* W2Mo3 (R-3m): HSE06 enthalpy of formation 0.00 eV per atom
* TiMoCu (P4/nmm, no. 129): AM05 (remark: doubtful: it includes the strain energy of another functional's geometry) enthalpy of formation -0.15 eV per atom
* LuCr₂Si₂ (I4/mmm, no. 139): HSE06 enthalpy of formation -0.52 eV per atom
* Au4SiP (R-3m): r²SCAN+SOC enthalpy of formation 0.14 eV per atom
* LaAg₃In₂ (Cmmm, no. 65): HSE06 enthalpy of formation -0.35 eV per atom
* FeB-type titanium monosilicide (Pnma, no. 62): LDA enthalpy of formation -0.86 eV per atom [expt.: formation enthalpy -39.2 kcal/mol (298 K)]
* ZrAl₂Si (Cmcm, no. 63): PET-MAD-S 1.6 (machine-learned potential) enthalpy of formation -0.41 eV per atom
* Fe₃RuSi₄ (Im3̄m, no. 229): LDA enthalpy of formation -0.63 eV per atom